Computed values

Q: What does DFT-HSE06 give for orthorhombic LaZn3 [#59]?
A: The calculated electronic band gap is 0.00 eV.

Task: estimate the PBEsol+DMFT result for tetragonal Mo3Si4 [#139].
Answer: calculated electronic band gap 0.00 eV